Computed values

amorphous WO3 with 4.1 OH per nm² (a model of tungsten's native oxide), reaction Ru(EtCp)(dmpd) → C14H19Ru* + H* (by C-H scission; Ru(EtCp)(dmpd) = (2,4-dimethylpentadienyl)(ethylcyclopentadienyl)ruthenium), 1.46 nm² cell by HSE06-D3(BJ)//r²SCAN+rVV10 (remark: r2SCAN+rVV10 missed its lab check on barriers; from a constrained structure, not a true saddle; its electronic state is in doubt; one patch of a glass that a learned potential made) => transition-state level, with the zero of energy at the separated reactants 1.34 eV
bare W(110), reaction C6H6N* + H2 → aniline + H* at a full inhibitor layer of aniline (bound by aniline → C6H6N* + ½ H2; 2.7 per nm²), 1.48 nm² cell, gas at 10 Pa by transition-state theory on optB88-vdW//r²SCAN+rVV10 (remark: r2SCAN+rVV10 missed its lab check on layers' densities and losses) => Arrhenius activation energy referenced to the adsorbed state at 250 °C 0.86 eV, log10 k_fwd (k_fwd in s⁻¹, adsorbed reactant) at 250 °C 2.6, decadic logarithm of the reverse reaction rate constant, k in s⁻¹, at 250 °C 5.2, Arrhenius activation energy for product desorption into the gas phase at 250 °C 1.94 eV, 250 °C desorption rate constant of the gaseous product, as log10(k/s⁻¹) 0.7, log10 of the reactive uptake coefficient at 250 °C -14.5
amorphous HfO2 with 6.7 OH/nm², HfI4 adsorbed on a full inhibitor layer of (dimethylamino)trimethylsilane (bound by SiMe3(NMe2) + H* → SiC3H9* + C2H7N; 2.5 per nm²), less one molecule per cell,, 1.19 nm² cell by transition-state theory on rev-vdW-DF2//r²SCAN+rVV10 (remark: not checked against measurements; it binds more strongly between the inhibitors; one patch of a glass that a learned potential made; with estimated vibrations) => Arrhenius activation energy of molecular desorption at 250 °C 0.99 eV, decadic logarithm of the molecular desorption rate constant in s⁻¹ at 150 °C 6.6, decadic logarithm of the molecular desorption rate constant in s⁻¹ at 250 °C 8.9, decadic logarithm of the molecular desorption rate constant in s⁻¹ at 350 °C 10.5
amorphous Si3N4 film surface with NH2 and NH site densities of 4.3 and 4.3 nm⁻², respectively, reaction N-H* + Ru(EtCp)2 → N-Ru(EtCp)* + EtCpH (Ru(EtCp)2 = bis(ethylcyclopentadienyl)ruthenium) at a full inhibitor layer of phenol (bound by phenol → C6H5O* + H*; 1.7 per nm²), 1.16 nm² cell, gas at 10 Pa by transition-state theory on optB88-vdW//r²SCAN+rVV10 (remark: not checked against measurements; its edge-sharing tetrahedra may be unusually reactive; one patch of a glass that a learned potential made; the slab has a lower form; with estimated vibrations) => Arrhenius activation energy referenced to the adsorbed state at 250 °C 2.48 eV, log10 k_fwd (k_fwd in s⁻¹, adsorbed reactant) at 250 °C -11.0, decadic logarithm of the reverse reaction rate constant, k in s⁻¹, at 250 °C 6.5, Arrhenius activation energy for product desorption into the gas phase at 250 °C 0.94 eV, 250 °C desorption rate constant of the gaseous product, as log10(k/s⁻¹) 9.4, log10 of the reactive uptake coefficient at 250 °C -17.6
α-cristobalite SiO2(101) slab with 4.9 Si-H terminations per nm² of surface, reaction Si-H* + Mo(PhEt)2 → Si-Mo(PhEt)(PhEt·H)* (Mo(PhEt)2 = bis(ethylbenzene)molybdenum), 1.63 nm² cell by HSE06-D3(BJ)//r²SCAN+rVV10 (remark: not checked against measurements; the path runs on past a lower product) => energy change of reaction from isolated reactants to adsorbed products 0.64 eV
pristine TiN(100), bis(1-dimethylamino-2-propoxo)copper adsorbed, 1.78 nm² cell by transition-state theory on r²SCAN+rVV10 (remark: not checked against measurements; the adsorbed molecule has a nearly broken bond) => Arrhenius activation energy of molecular desorption at 250 °C 4.31 eV, log10 of the pre-exponential for desorption of the adsorbed molecule without reaction, in s⁻¹, at 250 °C 20.0, decadic logarithm of the molecular desorption rate constant in s⁻¹ at 150 °C -31.4, decadic logarithm of the molecular desorption rate constant in s⁻¹ at 250 °C -21.5, decadic logarithm of the molecular desorption rate constant in s⁻¹ at 350 °C -14.9, decadic logarithm of the molecular desorption rate constant in s⁻¹ at 450 °C -10.1
bare Cu(111), triisobutylaluminium adsorbed on a full inhibitor layer of aniline (bound by aniline → C6H6N* + ½ H2; 5.4 per nm²), 1.48 nm² cell, gas at 10 Pa by transition-state theory on rev-vdW-DF2//r²SCAN+rVV10 (remark: not checked against measurements; with estimated vibrations) => log10 of the equilibrium fractional coverage of the molecular (non-dissociated) precursor state at 250 °C, ignoring its reactions -10.3
wurtzite-structure (B4) CoO(0001) with 5.7 bridging OH per nm², standing in for the native oxide of cobalt, reaction Ru(PhEt)(Et-chd) → Ru(PhEt)* + Et-chd (Ru(PhEt)(Et-chd) = (1-ethyl-1,4-cyclohexadiene)(ethylbenzene)ruthenium), 1.40 nm² cell by r²SCAN+rVV10 (remark: this method missed its lab check on barriers; a lower path may exist) => transition-state level, with the zero of energy at the separated reactants 0.24 eV
pristine Cu(111) compared to a-HfO2 with a surface OH density of 6.7 per nm², initial uptake of tetrakis(ethylmethylamido)hafnium with no inhibitor, precursor at 10 Pa by transition-state theory on rev-vdW-DF2//r²SCAN+rVV10 (no better than guessing on published processes) (remark: this method missed its lab check on sticking probabilities; first steps on ideal surfaces, not a film's selectivity; one patch of a glass that a learned potential made; this approach missed its lab check on selectivity; uptake on Cu(111) may be too high; uptake on HfO2 may be too high) => log10 uptake rate on Cu(111) minus log10 uptake rate on HfO2 at 150 °C 0.0, log10 uptake rate on Cu(111) minus log10 uptake rate on HfO2 at 250 °C -0.4, log10 uptake rate on Cu(111) minus log10 uptake rate on HfO2 at 350 °C -1.5
bare Ru(0001) surface, reaction [C5H14NSi]* + Ru(EtCp)(NC4H4) → EtCp* + [C5H14NSi]Ru(NC4H4)* (Ru(EtCp)(NC4H4) = (ethylcyclopentadienyl)(pyrrolyl)ruthenium) at a full inhibitor layer of (dimethylamino)trimethylsilane (bound by SiMe3(NMe2) → SiC5H14N* + ½ H2; 1.9 per nm²), 1.57 nm² cell, gas at 10 Pa by transition-state theory on r²SCAN+rVV10 (remark: not checked against measurements; from a constrained structure, not a true saddle; with estimated vibrations) => log10(A / s⁻¹) for the reaction from the adsorbed state at 250 °C 12.9
bare Mo(110) surface, reaction [C12H28NSi]* + MoO2Cl2 → Cl* + [C12H28NSi]MoO2Cl* at a full inhibitor layer of (dimethylamino)dimethyl(octyl)silane (bound by SiMe2(nOct)(NMe2) → SiC12H28N* + ½ H2; 2.6 per nm²), 1.54 nm² cell by rev-vdW-DF2//r²SCAN+rVV10 (remark: not checked against measurements; the top may be a constrained point on the way into the layer) => transition-state level, with the zero of energy at the separated reactants 0.33 eV
amorphous Si2N2O with 1.7 NH2, 3.4 OH and 3.4 NH per nm², reaction O-H* + Mo(PhEt)2 → O-Mo(PhEt)(PhEt·H)* (Mo(PhEt)2 = bis(ethylbenzene)molybdenum), 1.18 nm² cell, gas at 10 Pa by transition-state theory on r²SCAN+rVV10 (remark: this method missed its lab check on sticking probabilities; a higher saddle may lie on the way; a lower path may exist; an unconfirmed saddle; from a constrained structure, not a true saddle; its edge-sharing tetrahedra may be unusually reactive; one patch of a glass that a learned potential made; the product can fall back, so it assumes a further step that takes 1 s; the slab has a lower form) => log10 of the net rate per site in s⁻¹ at 150 °C, ignoring competing reactions -13.8, log10 of the net rate per site in s⁻¹ at 250 °C, ignoring competing reactions -14.0, log10 of the net rate per site in s⁻¹ at 350 °C, ignoring competing reactions -14.2, log10 of the net rate per site in s⁻¹ at 450 °C, ignoring competing reactions -14.3
disordered RuO2/Ru(0001) with 3.8 OH nm⁻², a stand-in for ruthenium's native oxide, reaction O-H* + Ru(tmm)(CO)3 → O-Ru(CO)3(tmm·H)* (Ru(tmm)(CO)3 = tricarbonyl(trimethylenemethane)ruthenium) at a full inhibitor layer of bis(dimethylamino)dimethylsilane (bound by SiMe2(NMe2)2 + H* → SiC4H12N* + C2H7N; 1.9 per nm²), 1.57 nm² cell by optB88-vdW//r²SCAN+rVV10 (remark: not checked against measurements; from a constrained structure, not a true saddle; its electronic state is in doubt; one patch of a glass that a learned potential made; the true top may be higher) => transition-state level, with the zero of energy at the separated reactants 0.95 eV, change in transition-state energy due to the inhibitor (inhibited − uninhibited, most favorable site on each) 1.13 eV
H-terminated 4H-SiC(0001) (one H per surface Si atom), reaction Ru(PhEt)(Et-chd) → Ru(PhEt)* + Et-chd (Ru(PhEt)(Et-chd) = (1-ethyl-1,4-cyclohexadiene)(ethylbenzene)ruthenium), 0.98 nm² cell, gas at 10 Pa by transition-state theory on optB88-vdW//r²SCAN+rVV10 (remark: r2SCAN+rVV10 missed its lab check on sticking probabilities; a lower path may exist; a structure isn't fully relaxed; crowded by its periodic images; on the hexagonally stacked one of this polytype's two terraces; the saddle may be that of another motion) => Arrhenius activation energy referenced to the adsorbed state at 250 °C 1.73 eV, log10 k_fwd (k_fwd in s⁻¹, adsorbed reactant) at 250 °C -2.8, decadic logarithm of the reverse reaction rate constant, k in s⁻¹, at 250 °C 5.0, log10 of the reactive uptake coefficient at 250 °C -11.9
H-covered Si0.5Ge0.5(100)-(2×1) in which both atoms of every dimer carry one H each, bis(ethylcyclopentadienyl)ruthenium adsorbed, 1.22 nm² cell by transition-state theory on HSE06-D3(BJ)//r²SCAN+rVV10 (remark: not checked against measurements; one random arrangement of the alloy) => Arrhenius activation energy of molecular desorption at 250 °C 0.71 eV, decadic logarithm of the molecular desorption rate constant in s⁻¹ at 150 °C 8.7, decadic logarithm of the molecular desorption rate constant in s⁻¹ at 250 °C 10.4, decadic logarithm of the molecular desorption rate constant in s⁻¹ at 350 °C 11.4, decadic logarithm of the molecular desorption rate constant in s⁻¹ at 450 °C 12.2